Calculated properties

formula; space group; functional; result; lab value
Ta2O5 (tantalum(V) oxide); Cmmm; r2SCAN+rVV10; E_form -3.06 eV atom⁻¹; Ta2O5 (phase not stated): formation enthalpy = -2060 kJ/mol
Cs2In6Ge3Te14; P-3m1; HSE06; calculated minimum direct band gap 1.42 eV; -
KPb2BiSe2S2; C2/m; r2SCAN+rVV10; calculated minimum direct band gap 1.29 eV; -
KPbCl3; Pnma; r2SCAN+rVV10; E_form -1.78 eV atom⁻¹; -